formula & case & method & remark & QTAIM charge of the attacked Si center [e] & Bader effective charge of the departing O atom [e] & q$_{Bader}$(N of the molecule) [e] & net Bader charge on the transferring H [e] \\
\hline
non-crystalline Hf$_2$Si$_2$O$_5$N$_2$ & reaction Si-O + NH3 → Si-NH2 + H-O of one molecule with one Si-O bond, at one 1.6 Å bond picked as typical, with the attacked Si bonded to 2 O and 2 N, and the leaving O to 1 Si and 2 Hf at angles of 94° and 154° to the bond, in the product & r2SCAN+rVV10 & a learned potential made the glass; other bonds change too & 3.14 & -1.35 & -1.64 & 0.65 \\